Computed values

According to r²SCAN ΔSCF on r²SCAN+rVV10 geometries, a C atom (in C9H24N3Zr; bonded to 3 H and C; one of 3 alike) of the adsorbed product of the step O-H* + Zr(NEtMe)4 → O-Zr(NEtMe)3* + HNEtMe on (101) face of alpha-cristobalite SiO2 carrying 4.9 hydroxyls per square nanometre as single silanols (surface concentration Γ = 0.61 nm⁻²) (remark: not checked against measurements; the product may have lower forms) has a core-level C 1s binding-energy shift (relative to C bonded to 3 H and C in gaseous Zr(NEtMe)4) of -0.02 eV, an initial-state part of the C 1s shift (relative to C bonded to 3 H and C in gaseous Zr(NEtMe)4) of 0.47 eV and a final-state (screening) part of the C 1s shift (relative to C bonded to 3 H and C in gaseous Zr(NEtMe)4) of -0.49 eV.